Calculations on MnPtTe4 (P2/m) with HSE06 yield a largest spin moment on one atom of 3.809 μB.